First-principles data

compound & space group & system & method & E_vac − E_VBM [eV] \\
\hline
Hf2N2O & P21/m & (010) surface, 3.4 Å film & BEEF-vdW & 5.14 \\